## orthorhombic CaFe3O5 (#63)
r2SCAN results
magnetic moment per atom: 0.0 μ_B/atom

## tetragonal AgBSe2 (#122)
HSEsol results
magnetic moment per atom: 0.0 μ_B/atom

## monoclinic Mo2Nb2O11 (#12)
r2SCAN results
magnetic moment per atom: 0.0 μ_B/atom

## orthorhombic B4Mn3W3 (#38)
r2SCAN results
magnetic moment per atom: 0.0 μ_B/atom

## orthorhombic NaS3Ta (#63)
r2SCAN results
magnetic moment per atom: 0.0 μ_B/atom

## tetragonal CuF4Mg (#109)
r2SCAN results
magnetic moment per atom: 0.0 μ_B/atom

## monoclinic CdI4V (#8)
PBEsol results
remark: the magnetic order is undecided
magnetic moment per atom: 0.5 μ_B/atom

## Ni4Sb2O9 (Cc)
r2SCAN+U results
magnetic moment per atom: 0.0 μ_B/atom